Computed values

compound  symmetry  system  theory  remark  result
BaCd2PAs  P4mm  -  HSE06  -  calculated band gap 0.99 eV
TaWSe<sub>4</sub>  -  isolated sheet, +2.25% biaxial strain in its plane  PBEsol  -  density of states within about 0.2 eV of the Fermi energy 0.492 states/eV per atom; E<sub>strained</sub> − E<sub>unstrained</sub> 12.74 meV atom⁻¹; average in-plane stress (tensile positive) 2.840 N/m
scheelite-type NaO<sub>4</sub>I  #88  at 3 GPa  PBE  -  calculated band gap 1.80 eV
VReS4  -  sheet, +1.5% uniaxial strain along a shortest lattice vector  PBE  -  length of lattice vector a 3.174 Å; unit-cell edge length b 5.415 Å; mean nearest-neighbor separation 2.360 Å; thickness excluding van der Waals radii 3.047 Å; min. S–1NN distance 2.350 Å; maximum first-shell bond length around sulfur 2.390 Å
BaSr<sub>2</sub>MgSi<sub>2</sub>O<sub>8</sub>  #164  -  SevenNet-0+D3(BJ) (machine-learned potential)  without LO-TO splitting  highest-frequency Γ mode without LO–TO splitting 989 1/cm
Zn<sub>3</sub>SeTe<sub>2</sub>  #186  -  PBE  -  density ρ 5.327 g/cc; mean nearest-neighbor separation 2.580 Å; length of lattice vector a 4.264 Å; unit-cell edge length c 21.00 Å; average of the 4 shortest interatomic distances from the Zn site 2.617 Å
HgBe<sub>3</sub>S<sub>2</sub>Se<sub>2</sub>  #156  -  WC  -  atomic volume 18.1 Å³ per atom
cubic aluminum monophosphide  -  +1.2% biaxial strain in the (110) plane  PET-MAD-S 1.6 (machine-learned potential)  -  E<sub>strained</sub> − E<sub>unstrained</sub> 3.057 meV atom⁻¹; mean biaxial stress (tension positive) 1.988 GPa
AlB2-type hafnium diboride  #191  -0.8% uniaxial strain along [0001]  r2SCAN  -  softest optical mode frequency at q = 0 (negative if unstable) 453.5 1/cm
ε-cobalt monosilicide  -  -  GFN1-xTB (tight binding)  -  atomic volume 11.5 Å³ per atom
BiGaSe<sub>2</sub>Te  #160  -  MACE-MPA-0 (machine-learned potential)  doubtful: it includes the strain energy of another functional's geometry  ΔE<sub>f</sub> -0.31 eV per atom
CsFeTiF<sub>6</sub>  #74  -  PBE+U  -  net magnetic moment μ 0.56 μB per atom
Cu<sub>2</sub>InAlO<sub>4</sub>  #166  -  MACE-MPA-0 (machine-learned potential)  -  isotropic shear modulus μ (Hill approximation) 44.03 GPa; Hill-averaged Young's modulus 118.7 GPa; C<sub>11</sub> 172.8 GPa; C<sub>12</sub> 82.12 GPa; C<sub>13</sub> 87.14 GPa; C<sub>33</sub> 379.7 GPa
InAlAsSb  #156  -  PBEsol  -  bulk modulus B 54 GPa
WTiSi2  Pmc21  -  PET-OMat-S (machine-learned potential)  -  softest optical mode frequency at q = 0 (negative if unstable) 100.8 1/cm
PbGeCSe  #160  -  LDA  -  atomic volume 18.8 Å³ per atom